Simulation summary

Tl2PtCl4Br2 (I4/mmm) | HSE06 hybrid DFT | a-axis length 7.188 Å | unit-cell parameter c 10.22 Å | mass density 5.698 g cm⁻³ | avg. NN distance r_NN 2.635 Å | minimum atomic pair distance r_min 2.320 Å
Cs2PdAuO4 (Amm2), neutral missing Pd atom (VPd), 32 atoms per supercell, pure elements as reference | PET-OMAD-S (machine-learned potential) | E_form 3.56 eV
MgYCo4 (F-43m) | DFT (PBEsol) | net magnetization 0.77 μB per atom
CrPt5 (Cmmm), (0 1 0) facet, 11.7 Å thick film | r2SCAN meta-GGA | density of states within about 0.2 eV of the Fermi energy 1.204 states/eV per atom | spin polarization near the Fermi level 40.48 % | largest on-site spin moment 3.041 Bohr magnetons
Zr5TaSb2 (C2/c), neutral Sb-on-Ta antisite defect (SbTa), 32 atoms/cell | DFT (PBEsol) | density of states within about 0.4 eV of the Fermi energy 0.858 states/eV per atom
Mg2Pb3S4Se (R-3m), (11-20) facet, 4.0 Å thick film | LAK | ionization energy 5.50 eV
Ni3CuAl4 (Pmmm), neutral Ni-on-Cu antisite defect (NiCu), 32 atoms per supercell, pure elements as reference | DFT-LDA (remark: doubtful: it includes the strain energy of another functional's geometry) | E_form -0.79 eV
NbCoAl (Amm2), neutral Co-on-Nb antisite (next to 5 Al, 7 Co and 4 Nb), 36-atom cell | MGGAC | density of states within about 0.4 eV of the Fermi energy 0.666 states/eV per atom | spin polarization near the Fermi level -15.09 % | total spin moment m_s of the cell 20.9 Bohr magnetons | largest on-site spin moment 1.766 Bohr magnetons